formula	case	functional	remark	result
Ge(100)-(2×1) with every dimer capped by one SH and one H, the SH groups aligned on one side of the row	Mo atom (in ClMoO2; bonded to 2 O and Cl, and to S of the surface) of the adsorbed product of the step S-H* + MoO2Cl2 → S-MoO2Cl* + HCl, θ = 0.78 nm⁻²	r2SCAN ΔSCF on r2SCAN+rVV10 geometries	not checked against measurements; the product may have lower forms; less sure, as electrons probably drifted into a level that the hole pulls down; less sure for a transition metal in a compound	Mo 3d5/2 binding energy shift with respect to Mo bound to 2 O and 2 Cl atoms in gaseous MoO₂Cl₂ -3.61 eV; core-hole screening contribution to the Mo 3d5/2 BE shift (referenced to Mo with 2 O and 2 Cl bonded neighbors in MoO₂Cl₂ vapor) -2.88 eV
amorphous SiO₂ with 4.1 OH groups/nm²	Mo atom (in Cl2Mo; bonded to 2 Cl, and to 3 O of the surface) of the adsorbed product of the step O-H* + (O)2MoCl3* → (O)3MoCl2* + HCl (earlier: MoCl5 binds at O-H and loses Cl as HCl, then the grafted group loses Cl as HCl to another O-H), θ = 0.69 nm⁻²	HSE06 ΔSCF on r2SCAN+rVV10 geometries	not checked against measurements; one small patch, and a learned potential made the glass; the surface is metastable, as it has a lower form; the product may have lower forms; about the mean of a spin-split line; functionals disagree widely; less sure for a transition metal in a compound	Mo 3d5/2 BE shift from Mo bonded to 6 C in gaseous hexacarbonylmolybdenum 4.37 eV
GaN(101̄0) surface with every topmost Ga capped by one NH₂ and every topmost N by one H	Mo atom (bonded to 2 O and 2 Cl, and to 2 N of the surface) of intact adsorbed MoO2Cl2, θ = 1.01 nm⁻²	HSE06 ΔSCF on r2SCAN+rVV10 geometries	not checked against measurements; less sure, as electrons probably drifted into a level that the hole pulls down; less sure for a transition metal in a compound	Mo 3d5/2 binding energy shift with respect to Mo bound to 2 O and 2 Cl atoms in gaseous MoO₂Cl₂ -3.33 eV
hydroxylated wurtzite ZnO(101̄0) (OH_t 3.0 nm⁻², OH_br 3.0 nm⁻², H₂O 3.0 nm⁻²)	Mo atom (in ClMoO2; bonded to 2 O and Cl, and to O of the surface) of reacted MoO2Cl2 (split into ClHMoO3 (with OH from the slab, with no bond to the surface) and Cl (on Zn)), θ = 0.75 nm⁻²	HSE06 ΔSCF on r2SCAN+rVV10 geometries	not checked against measurements; other products may be lower; less sure, as electrons probably drifted into a level that the hole pulls down; less sure for a transition metal in a compound	Mo 3d5/2 binding energy shift with respect to Mo bound to 2 O and 2 Cl atoms in gaseous MoO₂Cl₂ -2.10 eV
bare Nb(110)	Mo atom (in Cl4Mo; bonded to 4 Cl, and to 4 Nb of the surface) of the adsorbed product of the step MoCl5 → MoCl4* + Cl*, coverage 0.81 per nm²	RPBE ΔSCF on r2SCAN+rVV10 geometries	not checked against measurements; the product may have lower forms; less sure for a transition metal in a compound	Mo 3d5/2 core-level shift vs. Mo bonded to 6 C in gaseous molybdenum hexacarbonyl (adsorbate-free surface work function added) -2.92 eV
bare r-SnO₂(110) (rutile phase)	Mo atom (in F5Mo; bonded to 5 F, and to O of the surface) of reacted MoF6 (split into F5Mo (on O and Sn) and F (on Sn)), θ = 0.78 nm⁻²	r2SCAN ΔSCF on r2SCAN+rVV10 geometries	not checked against measurements; other products may be lower; less sure, as electrons probably drifted into a level that the hole pulls down; less sure for a transition metal in a compound	Mo 3d5/2 CLS relative to Mo coordinated to 6 F in an isolated MoF₆ molecule -3.04 eV; screening contribution to the Mo 3d5/2 binding energy shift with respect to Mo bound to 6 F atoms in gaseous MoF₆ -2.93 eV
bare W(110)	Mo atom (bonded to 8 C, and to 4 W of the surface) of intact adsorbed Mo(C6H6)2, coverage 0.88 per nm²	r2SCAN ΔSCF on r2SCAN+rVV10 geometries	not checked against measurements; partly dissociated, with a bond stretched by over 18%; less sure for a transition metal in a compound	XPS chemical shift of Mo 3d5/2 vs. Mo bonded to 12 C in Mo(C₆H₆)₂(g) (adsorbate-free surface work function added) 0.28 eV; Mo 3d5/2 binding-energy shift excluding final-state relaxation, with the pre-adsorption surface work function added (reference: Mo bonded to 12 C in gas-phase Mo(C₆H₆)₂) 3.04 eV; final-state (FS) term of the Mo 3d5/2 CLS (ref. Mo bound to 12 C in Mo(C₆H₆)₂ gas, adsorbate-free surface WF added) -2.76 eV